tetragonal strontium ferrate(VI) (space group I41/a, No. 88), (112) slab by r2SCAN → surface energy 0.88 J/m2
trigonal PbMn2O6 (space group P-31m, No. 162) by r²SCAN+U, quasi-harmonic to first order → mean linear thermal expansion at 300 K by r2SCAN+U 6.1 10⁻⁶/K, mean linear thermal expansion from 300 to 1000 K by r2SCAN+U 7.8 10⁻⁶/K, mean Grüneisen parameter at 300 K by r2SCAN+U 1.16, thermal pressure coefficient at 300 K by r2SCAN+U 3.23 MPa/K
orthorhombic Y3ThBi4(201) surface (space group Cmmm, No. 65) by r2SCAN → work function 3.52 eV
tetragonal Ni5Zn2Si (space group I4/mmm, No. 139) by r2SCAN → volume 11.0 Å³/atom
tetragonal BaPd2As2 (space group P4/mmm, No. 123), element: Ba by PBEsol, harmonic → lowest optical phonon at Γ (negative if imaginary) by PBEsol 83 cm⁻¹, highest phonon at Γ without the LO shift by PBEsol 217 cm⁻¹, lowest phonon among the waves that double the cell (negative if imaginary) by PBEsol 42 cm⁻¹, most imaginary phonon (negative, or 0 if there is none) by PBEsol 0 cm⁻¹, top of the phonon spectrum by PBEsol 229 cm⁻¹, mean phonon frequency by PBEsol 120 cm⁻¹
orthorhombic YPdZn (space group Pnma, No. 62) by r2SCAN → density 7.44 g/cm³, energy above competing phases -40 meV/atom, cohesive energy 4.00 eV/atom, states at Fermi level 0.47 per eV per atom
tetragonal Sc4PdZn3(103) surface (space group P4/mmm, No. 123) by r2SCAN → surface energy 1.53 J/m2
tetragonal SrAu2O4 (space group I41/a, No. 88) by HSE06 → calculated least direct gap 3.34 eV, density 9.22 g/cm³, energy above competing phases -174 meV/atom
orthorhombic CdSiN2 (space group Pna21, No. 33) by r2SCAN → bulk modulus 190 GPa
tiemannite (mercuric selenide) by PBEsol → net magnetic moment 0.00 μB/atom
DySb (space group Fm-3m) by r2SCAN → formation energy -1.39 eV/atom
Ba7SiN6 (space group Pbcn) by HSE06 → calculated band gap 1.87 eV
tetragonal bismuth oxyselenide (space group I4/mmm, No. 139) by HSE06 → calculated least direct gap 2.13 eV, calculated band gap with spin-orbit coupling 0.83 eV
monoclinic AlNbO4 (space group C2/m) by HSE06 → volume 11.7 Å³/atom
orthorhombic strontium tin oxide (space group Pnma, No. 62) by r2SCAN → bulk modulus 162 GPa
monoclinic Cd3Ni3(AsO4)4 (space group P21/c, No. 14) by r²SCAN+U → density 5.30 g/cm³, energy above competing phases 35 meV/atom
Ca4Ti3SnSi4O20 (space group P-1) by r2SCAN → shear modulus 70 GPa, Young's modulus 178 GPa
monoclinic HfZr4C4 (space group C2/m, No. 12) by r2SCAN → formation energy -0.96 eV/atom
orthorhombic Hf2Sb3Te (space group Pnnm, No. 58) by r²SCAN+rVV10 → bulk modulus 85 GPa
tetragonal BaAg2GeS4(001) surface (space group I-42m, No. 121) by r2SCAN (remark: may be polar) → surface energy 0.73 J/m2
monoclinic BaZn2(AsO4)2 (space group P21/c, No. 14), temperature: 300 by PBEsol → share of the heat-carrying phonons' scattering that is by four-phonon collisions at 300 K by the Boltzmann equation in PBEsol 34.1 %, free path beyond which half of the heat is carried at 300 K by the Boltzmann equation in PBEsol 20.5 nm
Th3P4-type La3S4 by PBEsol → London penetration depth without defects 132 nm, coherence length without defects 8 nm, spread of the superconducting gap over the Fermi surface 13 %, product of λ and the phonons' mean square energy 360 meV²
NbV2B6 (space group P6/mmm), spin-orbit: if heavy by r2SCAN → phonon-limited resistivity at 300 K along the best direction in r2SCAN, with any correction for spin-orbit coupling 10.06 μΩ cm, ratio of the highest to the lowest resistivity by direction in r2SCAN, with any correction for spin-orbit coupling 1.18, phonon-limited resistivity at 77 K by Ziman's formula in r2SCAN, with any correction for spin-orbit coupling 0.57 μΩ cm, rise of the phonon-limited resistivity with temperature at 300 K in r2SCAN, with any correction for spin-orbit coupling 0.472 % per K, Drude lifetime of the electrons at 300 K in r2SCAN, with any correction for spin-orbit coupling 12.6 fs, plasma energy in r2SCAN, with any correction for spin-orbit coupling 6.05 eV
monoclinic YCu2Te3 (space group C2/m, No. 12) by r2SCAN → free path beyond which half of the heat is carried at 300 K by the Boltzmann equation in r2SCAN 25.9 nm, share of the heat-carrying phonons' scattering that is by four-phonon collisions at 300 K by the Boltzmann equation in r2SCAN 15.2 %
orthorhombic Ho6ZnS4 (space group Cmcm, No. 63) by the free ion's multiplets → free f ion's effective moment at 300 K 10.5 μB
orthorhombic Cs2Au4Cd5 (space group Fmmm, No. 69) by r2SCAN → shear modulus 9 GPa, Young's modulus 26 GPa
Ga2BiP (space group I-42d) by r²SCAN+rVV10 → density 6.30 g/cm³, energy above competing phases 57 meV/atom, cohesive energy 3.24 eV/atom
orthorhombic Nb2Rh5(010) surface (space group Cmmm, No. 65) by r2SCAN → work function 4.78 eV
MgS (space group F-43m), carriers: both by a thermal average over PBEsol's bands (fitted to HSE06's, with spin-orbit coupling) → holes' conductivity mass on HSE06's bands 1.815 mₑ
monoclinic Al4TiO8 (space group C2/m, No. 12) by r²SCAN+rVV10 → bulk modulus 187 GPa
orthorhombic Sc4GeS2 (space group Cmcm, No. 63) by PBEsol → resistivity at 300 K of a square wire 8 nm wide 91.4 μΩ cm
tetragonal ThOs4B4 (space group P42/n, No. 86) by r2SCAN → volume 12.8 Å³/atom